Within PBEsol, Zr2CN (space group Pmma) is found to have an enthalpy of formation of -1.33 eV per atom. Within PBEsol, KY2F7 (space group Cmmm) (on the lattice of KSc2F7) is found to have a lowest optical-branch frequency at the BZ center (negative for an imaginary mode) of -171.9 cm^-1, an ε∞ (isotropic average) of 2.336 and a zero-frequency electronic refractive index (directional average) of 1.528. Within r2SCAN+D3(BJ)-ATM, CaCu2GeSi (space group I4mm) is found to have an enthalpy of formation of -0.44 eV per atom. Be4Te3O (space group P-43m) was studied in GFN1-xTB (tight binding), where its K0 equals 79 GPa. LiCaAs (space group P63/mmc) was studied in HSE03, where its calculated energy band gap equals 1.54 eV. Within PBEsol, KLiCu2Se2 (space group C2/m) is found to have a V/N of 18.9 Å³ per atom. Within HSE06+D3(BJ), Se4I4BrCl3 (space group P1) (remark: doubtful) is found to have a conduction-band effective mass of 0.87 mₑ. Within PBEsol, AgZrZn2 (space group Amm2) is found to have a ρ_calc of 8.273 g/cm3, an average nearest-neighbor distance of 2.667 angstrom, a length of lattice vector a of 4.223 angstrom, a unit cell dimension b of 2.845 angstrom, a lattice parameter c of 11.02 angstrom and an average of the 13 shortest interatomic distances from the Ag site of 2.918 angstrom. Within HISS, InB2P2Sb (space group P3m1) (remark: without LO-TO splitting) is found to have a maximum zone-center phonon frequency (no LO-TO splitting) of 742 cm^-1. Within HSE06+D3, YFI2 (space group P63/mmc) is found to have a calculated lowest direct band-gap energy E_dir of 3.614 eV. Y3AgZn3Si2 (space group P-62m) was studied in PBEsol, where its lowest optical-branch frequency at the BZ center (negative for an imaginary mode) equals 103.7 cm^-1, its phonon-induced electrical resistivity parallel to the basal plane at 300 K equals 50.32 μΩ·cm, its phonon contribution to the c-axis resistivity at 300 K equals 21.56 μΩ·cm, its electron-phonon coupling parameter equals 0.175 and its electron mean free path at 300 K equals 10.55 nm. Within r2SCAN, MnAl (space group Pm-3m) (+1.6% biaxial strain in the (110) plane, other dimensions held) is found to have a mean density of states in a window of roughly ±0.2 eV centred on EF of 0.501 states/eV per atom, an average electron speed at the Fermi level of 5.509 10⁵ m/s, a near-EF spin polarization of -45.62 %, a maximum local spin moment of 3.479 μB, a strain energy per atom of 6.229 meV/atom and a mean in-plane stress σ∥ (positive = tensile) of 4.377 GPa. Experimentally, unstrained MnAl (τ, P4/mmm) has an ordered moment of 1.94 μB (for Mn). Within PBEsol, ZrWSi (space group Fmmm) is found to have an enthalpy of formation of -0.50 eV per atom. CsCl2 (space group C2/m) (constrained to the CsBr2 lattice) was studied in r2SCAN (remark: without LO-TO splitting), where its maximum zone-center phonon frequency (no LO-TO splitting) equals 367 cm^-1. Within r2SCAN+D3(BJ), Bi2S2Te (space group C2/m) (uniaxially strained by +1.5% along [100], zero transverse strain) is found to have a lowest optical-branch frequency at the BZ center (negative for an imaginary mode) of 42.78 cm^-1. Within PBEsol, TiW2NbC2 (space group Pm) (constrained to the TiTa2NbC2 lattice) is found to have an electron-phonon coupling parameter of 0.295 and an electron mean free path at 300 K of 7.918 nm. Within PBEsol, LaTaNi2Ge2 (space group P-3m1) is found to have a lowest optical-branch frequency at the BZ center (negative for an imaginary mode) of 100.3 cm^-1, a phonon-induced electrical resistivity parallel to the basal plane at 300 K of 49.80 μΩ·cm, a phonon contribution to the c-axis resistivity at 300 K of 88.62 μΩ·cm, an electron-phonon coupling parameter of 0.551 and an electron mean free path at 300 K of 2.756 nm. Eu2FeH6 (space group Fm-3m) (-1% biaxial strain in the (001) plane) was studied in N12, where its net magnetization equals 1.56 μ_B/atom. VTaCN (space group P31m) was studied in r2SCAN, where its mean density of states in a window of roughly ±0.4 eV centred on EF equals 0.418 states/eV per atom. NbSn (space group P213) was studied in r2SCAN, where its electron-phonon coupling parameter equals 0.405 and its electron mean free path at 300 K equals 5.270 nm. Na3LiH4Se4 (space group P1) was studied in PBEsol, where its ε∞ (isotropic average) equals 3.143 and its zero-frequency electronic refractive index (directional average) equals 1.773. Within MS2, TiZnGa (space group P-6m2) is found to have a mean density of states in a window of roughly ±0.2 eV centred on EF of 0.392 states/eV per atom and an average electron speed at the Fermi level of 3.740 10⁵ m/s. Within PBEsol, Mg3Zn3S2Te4 (space group P3m1) is found to have a conduction-band effective mass of 0.20 mₑ. SrPtPdGa2 (space group I-4m2) was studied in SOGGA, where its enthalpy of formation equals -0.73 eV per atom. MgCdZn3S5 (space group R3m) was studied in HSE06, where its calculated lowest direct band-gap energy E_dir equals 2.893 eV. CuAgZnSiSTe3 (space group P1) ((001) plane strained biaxially by +0.8%) was studied in MACE-MPA-0 (machine-learned potential), where its lowest optical-branch frequency at the BZ center (negative for an imaginary mode) equals 44.38 cm^-1. MgIrP (space group P-6m2) was studied in PBEsol, where its V/N equals 16.5 Å³ per atom. Mn2B2Si (space group Cmmm) ((001) plane strained biaxially by -1.6%) was studied in PBEsol, where its V/N equals 8.2 Å³ per atom. MgAg2GeSe4 (space group I-4) was studied in r2SCAN, where its V/N equals 25.8 Å³ per atom. ZnCd2Al3Bi3Te3 (space group Cm) was studied in AM05 (remark: doubtful: it includes the strain energy of another functional's geometry), where its ΔH_mix relative to CdAlBiTe (R3m) and ZnAlBiTe (R3m) equals -0.727 meV/atom. Within PBEsol, Nb5Ga (space group P2/m) (uniaxial strain ε = +0.75% along [100]) (remark: doubtful: it relaxed to a cell whose proportions differ from the given one's by over 8%) is found to have a V/N of 17.1 Å³ per atom. Within WC, MoCo5 (space group P-62m) is found to have a net magnetization of 0.67 μ_B/atom.